Computed values

[LDA] ordered WS1.25Se0.75 in P1 (remark: doubtful: it includes the strain energy of another functional's geometry): energy per atom referenced to the Cm-ordered phase with 45% unlike pairs = -2.079 meV atom⁻¹